* HfMoN₂ (No. 187), on the lattice of HfZrN2: revPBE calculated Eg 0.00 eV
* GeTaCSn (No. 156), at 6 GPa: PET-MAD-S 1.6 (machine-learned potential) volume per atom 18.4 Å^3/atom
* Au₄TiS₄ (No. 121): PW91 density of electronic states g(E) within roughly 0.2 eV on either side of the Fermi level 0.045 states/eV per atom
* ordered Zr₀.₅Ti₀.₅Ge (No. 166), -1.6% uniaxial strain along [0001]: PBE (remark: doubtful) Fermi velocity averaged over the Fermi surface 3.985 10⁵ m/s
* Au₄Ga₄SSe₇ (No. 156): r²SCAN+D3(BJ) volume per atom 25.6 Å^3/atom
* ordered Cd₀.₅Zn₀.₅Se (No. 156), on the lattice of CdZnS2: PBE (remark: without LO-TO splitting) highest optical phonon frequency at Γ 249 1/cm
* Sc2InAlO6 (R3): r2SCAN volume per atom 11.1 Å^3/atom
* In₂AlN₂As (No. 156): PBE (remark: doubtful: the cell is unstable against strain in DFT) elastic modulus C11 134.7 GPa, elastic modulus C12 61.91 GPa, elastic modulus C13 15.07 GPa, elastic modulus C33 40.80 GPa, elastic modulus C44 -24.25 GPa
* Ta₂Se₅ (No. 65): PBE enthalpy of formation -0.38 eV atom⁻¹
* RuIrSe₄ (No. 10): rVV10 lattice constant a 5.294 Å, unit cell dimension b 3.674 Å, lattice parameter c 6.436 Å, crystallographic density Dx 8.080 g/cm³, ⟨dNN⟩ 2.532 Å, β (conventional cell) 90.01 deg
* Ca3NiTaO7 (I4mm): PBE+U volume per atom 12.8 Å^3/atom
* ordered HgSe₀.₅Te₀.₅ (No. 156): PET-OMat-S (machine-learned potential) isotropic shear modulus μ (Hill approximation) 13.13 GPa, Hill-averaged Young's modulus 35.08 GPa, elastic modulus C11 53.85 GPa, elastic modulus C12 29.63 GPa, elastic modulus C13 22.61 GPa, elastic modulus C33 62.89 GPa
* Fe₅Co₃Pt₂ (No. 166): PET-OMat-S (machine-learned potential) elastic modulus C11 253.5 GPa, elastic modulus C12 163.2 GPa, elastic modulus C13 108.2 GPa, elastic modulus C33 288.0 GPa, elastic modulus C44 27.92 GPa
* Cr₃Si₄As₂ (No. 21), on the lattice of V3Si4As2: LDA net magnetic moment μ 0.13 Bohr magnetons per atom
* MnRuO₃ (No. 161), +1% biaxial strain in the (0001) plane: PBE density of electronic states g(E) within roughly 0.2 eV on either side of the Fermi level 0.406 states/eV per atom, spin polarisation of the electronic states near the Fermi level 96.95 %, maximum atom-resolved spin moment 3.058 Bohr magnetons, total energy per atom referenced to zero strain 1.099 meV atom⁻¹, mean in-plane stress σ∥ (positive = tensile) 1.637 GPa
* Pb₂HfTiO₆ (No. 25): MACE-MPA-0 (machine-learned potential) (remark: without LO-TO splitting) highest optical phonon frequency at Γ 690 1/cm